SevenNet-l3i5 (machine-learned potential) predicts that CaRhO in P42/mmc has a lowest optical phonon at the zone centre (negative if imaginary) of -209.4 cm⁻¹. DFT-r2SCAN predicts that Bi5GaHg2 in Cm (remark: doubtful: it relaxed to a cell whose proportions differ from the given one's by over 8%) has a volume of 30.7 Å³/atom. MS2 predicts that Ga6Sr in P4/mmm (remark: doubtful: it includes the strain energy of another functional's geometry) has a formation energy of -0.27 eV/atom. evGW0@r²SCAN predicts that Cl3Cs2I3Ti in Fmm2 has a calculated band gap of 3.70 eV. vdW-DF2 predicts that BGaNP in C2/m has an electron effective mass of 0.43 m_e. rev-vdW-DF2 predicts that Sn8SiC7 in P3m1 (at 2 GPa) has a density of states within about 0.4 eV of the Fermi level of 0.277 states/eV per atom. HSE12s predicts that LaCrCl2F4 in I4/mmm has a magnetic moment of 0.38 μB/atom. vdW-DF predicts that CGaTi3 in Pm-3m (ε_biax = -3% in the (001) plane) has a density of states within about 0.2 eV of the Fermi level of 0.709 states/eV per atom, an energy relative to the unstrained cell of 29.44 meV/atom and a mean in-plane stress, positive in tension of -11.13 GPa.